Simulation summary

Compound	Space group	Theory	Result
orthorhombic CsAgCl2	-	DD-r2SCANH with spin-orbit coupling	excess of the least direct gap over the band gap by DD-r2SCANH 0.38 eV
UNi2H6	P6/mmm	DFT (r2SCAN)	volume 7.8 Å³ per atom